| formula | space group | case | functional | mean outward displacement of first-shell atoms from the defect site [Å] | maximum displacement of a host atom from its unrelaxed position [Å] |
|---|---|---|---|---|---|
| Zr2WSi2 | P4/mbm | neutral silicon-site vacancy (V_Si), 30-atom cell | DFT-r2SCAN | -0.029 | 0.086 |
| CuTi2O5 | C2/c | neutral oxygen-site vacancy (V_O) (4-fold site), 32-atom cell | DFT-r2SCAN | 0.173 | 0.357 |
| HfSeH2 | R3m | neutral hydrogen-site vacancy (V_H) (site 2 of 2), 32-atom cell | DFT-r2SCAN | -0.031 | 0.136 |
| La2Pt4Ga3Si | P-4m2 | neutral lanthanum-on-gallium antisite defect (La_Ga) (4-fold site), 30-atom cell | DFT-r2SCAN | 0.211 | 0.215 |